{"formula": "HfZrAg", "sg": "P4/nmm, No. 129", "case": "Pb-for-Ag substitution, 1 out of 8", "xc": "DFT (r2SCAN)", "unit cell dimension a [Å]": 3.165, "length of lattice vector c [Å]": 12.73, "average distance from the dopant site to its 12 nearest neighbors [Å]": 3.093, "volumetric strain based on volume per atom [%]": 1.774}
{"formula": "LaCuS2", "sg": "Pnma, No. 62", "case": "(100) surface, 14.3 Å thick film", "xc": "DFT (r2SCAN)", "EA [eV]": 3.14}
{"formula": "Co8Au", "sg": "I4/mmm, No. 139", "case": "(001) surface, 5.3 Å thick film", "xc": "HISS", "calculated Eg [eV]": 0.00}
{"formula": "GaAlSe3", "sg": "C2/m, No. 12", "xc": "HSEsol", "calculated Eg [eV]": 2.13}